Calculated properties

r²SCAN with semicore states predicts that a Ga atom (bonded to 5 O at 1.89 to 1.97 Å) in amorphous In-Ga-O with In:Ga = 1:5 (defect-free quenched configuration #4) (remark: such values missed their lab check; a learned potential made the glass) has a gallium-71 quadrupolar coupling C_Q of 20.9 MHz. LAK on r²SCAN geometries predicts that a Ga atom (bonded to 4 O; 3.28 Å from the defect) at an O vacancy holding one H (charge +1; as H on metal; the missing O was bonded to 2 Ga and 1 Zn; nearest metals Zn at 1.7 Å, Ga at 1.8 Å, Ga at 3.1 Å, Ga at 3.3 Å and Ga at 3.3 Å) in amorphous Ga-Zn-O with Ga:Zn = 2:1 (remark: such values missed their lab check; a learned potential made the glass) has a gallium-71 quadrupolar coupling C_Q of 19.3 MHz. r²SCAN predicts that a Ga atom (bonded to 4 O; 3.46 Å from the defect) at an O vacancy holding one H (charge -1; as H on metal; the missing O was bonded to 3 Ga; nearest metals Ga at 1.5 Å, Ga at 1.7 Å, Ga at 2.0 Å, Ga at 3.1 Å and Ga at 3.3 Å) in am-Ga₂O₃ (remark: such values missed their lab check; a learned potential made the glass; metals trap two of the electrons; the sign means little, as η is near 1) has a gallium-71 quadrupolar coupling C_Q of -17.9 MHz and an electric-field-gradient (EFG) asymmetry η of 0.95. HSE06 on r²SCAN geometries predicts that a Ga atom (neighbours O at 1.84, 1.85 and 1.86 Å; H at 1.58 Å; nearest metal Ga at 3.00 Å; 1.58 Å from the defect) at interstitial H (charge -1; as H on metal; nearest metals Ga at 1.6 Å, Zn at 1.9 Å, Ga at 3.0 Å, Ga at 3.2 Å and Ga at 3.2 Å) in amorphous Ga-Zn-O with Ga:Zn = 5:1 (remark: such values missed their lab check; a learned potential made the glass; usually not the lowest form at this charge) has a gallium-71 quadrupolar coupling C_Q of -5.2 MHz and an electric-field-gradient (EFG) asymmetry η of 0.85. LAK on r²SCAN geometries predicts that a Ga atom (neighbours O at 1.85, 1.95, 1.97 and 2.22 Å; H at 1.57 Å; nearest metal Ga at 3.10 Å; 1.57 Å from the defect) at interstitial H (charge -1; as H on metal; nearest metals Ga at 1.6 Å, Zn at 2.4 Å, Ga at 2.8 Å, Zn at 2.9 Å and Ga at 3.0 Å) in amorphous mixed oxide of indium, gallium and zinc in the atomic proportions 1:4:1 (remark: such values missed their lab check; a learned potential made the glass; usually not the lowest form at this charge) has a gallium-71 quadrupolar coupling C_Q of -26.8 MHz and an electric-field-gradient (EFG) asymmetry η of 0.35. HSE06 on r²SCAN geometries predicts that a Ga atom (neighbours O at 1.86, 1.93, 2.05 and 2.11 Å; H at 1.56 Å; nearest metal Ga at 3.02 Å; 1.56 Å from the defect) at an O vacancy holding one H (charge -1; as H on metal; the missing O was bonded to 1 In and 2 Ga; nearest metals Ga at 1.6 Å, In at 1.7 Å, Ga at 2.1 Å, Ga at 3.2 Å and Ga at 3.8 Å) in amorphous In-Ga-O with In:Ga = 1:2 (remark: such values missed their lab check; a learned potential made the glass; metals trap two of the electrons, and in HSE06 such forms are almost never as stable as charge +1) has a gallium-71 quadrupolar coupling C_Q of -34.0 MHz and an electric-field-gradient (EFG) asymmetry η of 0.14.